Computed values

We ran r²SCAN+rVV10 on AlMe2(OiPr) adsorbed on fluorinated rutile TiO2(110), with 5.2 terminal F and 5.2 bridging F per nm² (molecular adsorption, coverage 0.87 nm⁻²) (remark: the surface is metastable, as it has a lower form; at best metastable, as a reacted form is lower in r2SCAN+rVV10; a bond of the surface opens) and found that its min. d(O–Ti), adsorbate O to surface Ti is 1.90 Å, its min. d(Al–F), adsorbate Al to surface F is 1.77 Å, its largest Δd(Al-O) on adsorption is 0.229 Å, its largest Δd(C-O) on adsorption is 0.077 Å and its largest Δd(Al-C) on adsorption is 0.011 Å.